## initially clean Al(110) with 2.2 O atoms added per nm², recoil ejection of Al from the surface, θ = 0° kick along the outward normal to Al, 8.335 eV, anchored by 6 Al-Al and 2 Al-O bonds, 1.29 Å below the highest atom, 0.90 nm² cell, 0 K, single trajectory
r2SCAN molecular dynamics results
backward pull on the Al atom 71.41 fs into the trajectory: 0.72 eV/Å
backward pull on the Al atom 83.03 fs into the trajectory: 1.13 eV/Å
backward pull on the Al atom 99.32 fs into the trajectory: 1.65 eV/Å
backward pull on the Al atom 119.92 fs into the trajectory: 0.52 eV/Å
backward pull on the Al atom 149.8 fs into the trajectory: 0.47 eV/Å